Calculated properties

| compound | system | functional | remark | binding energy referenced to interstitial hydrogen 7.9 Å inside the silicon (positive when bound, Fermi level at the silicon valence band edge) [eV] | H binding energy referenced to an interstitial site 7.9 Å inside the Si (Fermi level at the center of the Si bandgap, positive if favorable) [eV] | E$_{b}$ (relative to H_i at 7.9 Å depth in Si, E$_{F}$ = E$_{C}$ of Si, positive if bound) [eV] |
|---|---|---|---|---|---|---|
| P replacing one Si atom near the interface of the HfO$_{2}$/Si(001) stack after H addition | 8.5 Å into the Si from interface 1, the upper (001) face of Si against HfO2 | hybrid DFT (HSE06) | one site in one model; the passivant doesn't stay bonded at the defect; not checked against measurements | -0.41 | 0.20 | 0.69 |